{"formula": "MoO2", "case": "(111) thin film, thickness t ≈ 8 Å", "xc": "HSE06", "electron affinity [eV]": 3.59}
{"formula": "(010) Ba2HgO2Br2 surface", "sg": "C2/m, monoclinic", "case": "d_slab = 8.5 Å", "xc": "r²SCAN", "electron affinity [eV]": 1.72}
{"formula": "(010) In3Al2NP4 surface", "sg": "Cm, monoclinic", "case": "d_slab = 3.9 Å", "xc": "LDA", "electron affinity [eV]": 3.81}
{"formula": "LaOH", "sg": "F-43m", "case": "(110) surface, 7.9 Å film", "xc": "r²SCAN", "electron affinity [eV]": 0.91}
{"formula": "(100) Cs2NiH4 surface", "sg": "I4/mmm, tetragonal", "case": "d_slab = 9.1 Å", "xc": "PBEsol", "electron affinity [eV]": 1.88}
{"formula": "MgS2", "sg": "Pa-3", "case": "(001) surface, 15.2 Å film", "xc": "HSE06", "electron affinity [eV]": 2.68}
{"formula": "RbScO2", "case": "(110) film, about 10 Å thick (on the ordered crystal's own axes), with Na for the outermost Rb", "xc": "LDA", "electron affinity [eV]": 2.27}
{"formula": "(010) CsSnFBr2 surface", "sg": "P21/m, monoclinic", "case": "d_slab = 6.6 Å", "xc": "HISS+SOC", "remark": "doubtful: the cells may differ in a second way, such as a distortion that only some of them made, so their differences needn't come from the stated change", "electron affinity [eV]": 2.16}
{"formula": "(100) NaAg4Cl5 surface", "sg": "I4/mmm, tetragonal", "case": "d_slab = 3.9 Å", "xc": "HSE06", "electron affinity [eV]": 3.47}
{"formula": "In5GaTeSe5", "sg": "Cm, monoclinic", "case": "2D form, N = 2 layers", "xc": "PBEsol+D3(BJ)", "remark": "doubtful", "electron affinity [eV]": 4.54}
{"formula": "(110) LiHTe surface", "sg": "Pmc21, orthorhombic", "case": "d_slab = 7.4 Å", "xc": "r2SCAN+D4", "electron affinity [eV]": 2.23}
{"formula": "Ba2CdZnO2S2", "sg": "P3m1", "case": "(11-20) surface, 8.2 Å film", "xc": "r²SCAN", "electron affinity [eV]": 1.84}
{"formula": "Sr2Bi2O2Te3", "sg": "C2/m", "case": "(010) surface, 4.2 Å film", "xc": "HISS+SOC", "electron affinity [eV]": 3.25}
{"formula": "(100) NaLiSeO4 surface", "sg": "I-4, tetragonal", "case": "d_slab = 13.2 Å", "xc": "HSE06", "electron affinity [eV]": 2.88}
{"formula": "Pb3Sn2Se5", "sg": "Immm", "case": "(001) surface, 10.7 Å film", "xc": "r2SCAN+rVV10", "electron affinity [eV]": 4.77}
{"formula": "(100) ordered InP0.8As0.2 surface", "sg": "I-4, tetragonal", "case": "d_slab = 18.7 Å", "xc": "MS2", "electron affinity [eV]": 3.60}
{"formula": "(010) Bi2AsS2 surface", "sg": "C2/m, monoclinic", "case": "d_slab = 4.0 Å", "xc": "HSE06", "electron affinity [eV]": 3.70}
{"formula": "(110) MgAl2GeO6 surface", "sg": "C2/c, monoclinic", "case": "d_slab = 12.5 Å", "xc": "r²SCAN", "electron affinity [eV]": 4.23}
{"formula": "(100) GdCuOSe surface", "sg": "P4/nmm, tetragonal", "case": "d_slab = 5.8 Å", "xc": "PBEsol", "electron affinity [eV]": 3.04}
{"formula": "CuGeO3", "case": "lithium substituting for copper (LiCu) in a sheet, on 1 of 6 sublattice sites", "xc": "r²SCAN", "electron affinity [eV]": 6.87}
{"formula": "Na4SnSe4", "sg": "P-421c", "case": "(001) surface, 14.5 Å film", "xc": "HSE12", "electron affinity [eV]": 3.63}
{"formula": "LaTlI", "sg": "P-3m1", "case": "sheet, 1 layer", "xc": "EV93", "electron affinity [eV]": 3.18}
{"formula": "delafossite ScAgO2", "sg": "R-3m", "case": "(11-20) surface, 8.0 Å film", "xc": "PBEsol", "electron affinity [eV]": 2.55}
{"formula": "(010) MgHg2SeTe2 surface", "sg": "Cm, monoclinic", "case": "d_slab = 6.8 Å", "xc": "PBEsol+D3", "electron affinity [eV]": 4.03}